Simulation summary

Calculations on an ordered monolayer of the carboxylic acid C12H22O2 (R-COOH → RCOO* + H*, R = undec-10-enyl, H* on a surface anion) on pristine (110) surface of rutile TiO<sub>2</sub> (5.23 × 10¹⁴ molecules/cm², 2 per cell) with rev-vdW-DF2 (remark: this kind of calculation missed its lab check; sensitive to the slab's thickness; such tilts were far too large; not every molecule is bonded to the surface; protons moved, so the layer isn't quite the equation's product) yield a mean θ<sub>tilt</sub> (tail axis to surface normal) of 27 degrees.
With rev-vdW-DF2, we obtain for an ordered monolayer of the alcohol C8H18O (R-OH → RO* + H*, R = octyl, H* on a surface anion) on pristine (110) surface of rutile SnO<sub>2</sub> (4.66 × 10¹⁴ molecules/cm², 2 per cell) (remark: this kind of calculation missed its lab check; sensitive to the slab's thickness; such tilts were far too large; protons moved, so the layer isn't quite the equation's product) a mean θ<sub>tilt</sub> (tail axis to surface normal) of 36 degrees.
Calculations on an ordered monolayer of the sulfonic acid C4H10O3S (R-SO3H → RSO3* + H*, R = butyl, H* on a surface anion) on bare wurtzite ZnO(10-10) (3.98 molecules per nm², 2 per cell) with rev-vdW-DF2 (remark: this kind of calculation missed its lab check; such tilts were far too large) yield a mean θ<sub>tilt</sub> (tail axis to surface normal) of 41 degrees.
Calculations on an ordered monolayer of the phosphonic acid C4H11O3P (R-PO(OH)2 → RPO3H* + ½ H2, R = butyl) on unmodified RuAl (110) surface (3.19 × 10¹⁴ molecules/cm², 2 per cell) with rev-vdW-DF2 (remark: this kind of calculation missed its lab check; r2SCAN+rVV10's magnetism here may be an artefact; such tilts were far too large) yield a mean θ<sub>tilt</sub> (tail axis to surface normal) of 70 degrees.